Calculated properties

* clean diamond(100) in the symmetric-dimer (2×1) structure, surface C atom (bonded to 3 C, and to C of the adsorbate; 0.1 Å above the adsorbate-free surface's top heavy atom; one of 2 alike) beside reacted acetylacetone (enol) (split into C5H7O2 (on C) and H (on C)), adsorption density 0.99 nm⁻²: r²SCAN on r²SCAN+rVV10 geometries (remark: other products may be lower) ground-state QTAIM charge of C 0.00 e, Bader charge on C in the core-hole state, including the charge of the hole -0.97 e, spread of the C 1s initial-state shifts across like atoms (highest minus lowest) 0.19 eV
* hafnium zirconate (HfZrO4) in Pc, pair made of a substitutional F impurity at the O site and a substitutional Ti impurity at the Hf site (FO–TiHf), polar orthorhombic phase, Hf and Zr in alternate (001) planes, charge 0, spin 1/2, on the O site with 2 Hf and 1 Zr at a mean 2.11 Å, about C1 symmetry, nucleus: O with 1 Ti at 2.10 Å, 1 Hf at 2.11 Å and 2 Zr at 2.14 to 2.24 Å, 2.1 Å from the atom with the most spin: HSE06 isotropic ¹⁷O hyperfine constant A_iso 1.66 MHz, ¹⁷O dipolar hyperfine coupling T (A∥ = a_iso + 2T) -3.05 MHz, ¹⁷O nuclear quadrupole coupling e²Qq/h -0.67 MHz, EFG asymmetry parameter η 0.58, integrated spin magnetization in the atom's Voronoi volume 0.021 electrons, p contribution to the site's PAW-sphere spin magnetisation 0.005 electrons
* reaction Co(EtCp)2* → Co(cyclo[C(CHCH3)CHCHCHCH])(EtCp)* + H* on Co/Si-terminated CoSi2(110): r²SCAN+rVV10//rev-vdW-DF2 (remark: the same calculation in rev-vdW-DF2 missed its lab check) activation barrier relative to the adsorbed reactant 0.92 eV, ETS − E(gas-phase reactant) -0.82 eV
* elemental silicon-I, pair made of substitutional Au and a Mn interstitial defect (Au_Si–Mn_i), charge -1, spin 5/2, about C3v symmetry, nucleus: Mn with 9 Si at 2.50 to 2.76 Å and 1 Au at 2.52 Å, part of the defect and with the most spin: r²SCAN on HSE06 geometries (remark: transition-metal guests' couplings missed their lab check; sensitive to the k-mesh; rough, as it's sensitive to the k-mesh; the orbital term is left out, and may be large) isotropic hyperfine constant a of ⁵⁵Mn 14.8 MHz, ⁵⁵Mn anisotropic hyperfine coupling b (A∥ = a + 2b) -2.61 MHz
* 4-layer MoSe2 with AbA CaC AbA BaB stacking, site letters run upward through the stack, cations lowercase and anions uppercase: rev-vdW-DF2 (remark: not checked against measurements; sensitive to the choice of valence shells) interlayer adhesion energy per interface 22.73 meV/Å^2
* O vacancy near the interface of orthorhombic HfO2(100) on amorphous SiO2, 4.5 Å inside o-HfO2 from interface #2, site with 3 Hf neighbours: TASK (remark: one site in one model; shallow levels aren't counted) lowest-energy charge state with the Fermi level at the valence-band maximum of orthorhombic HfO2 2 e, most stable charge state for EF at the conduction band minimum of orthorhombic HfO2 -2 e
* the aqueous cleavage of the Si-N bond of Si(NH2)2(OH)-NHSiH3 (a cluster model of silicon nitride) by H3PO4, 2 further explicit waters, etchant at 1 mol/L, associative path: ωB97M-V/SMD//B3LYP-D4 (remark: this method missed its lab check; probably overstates the barrier, as another protonated group would leave first; another path, with a much lower barrier, may be taken instead; ωB97M-V's Si-N barriers are far below those from measured etch rates) Gibbs free energy of activation ΔG‡ at 25 °C for the greatest climb from the reactants or any previously reached minimum 46.0 kJ mol⁻¹, log10 of the reaction rate per bond in 1/s from the Eyring equation at 25 °C with 1 M etchant 4.7
* gas-phase ion-pair formation e⁻ + SnMe2(iPr) → SnMe2⁻ + iPr⁺ + e⁻: CCSD(T)//ωB97X-D3(BJ) (remark: not checked against measurements) thermodynamic threshold energy at 0 K 8.04 eV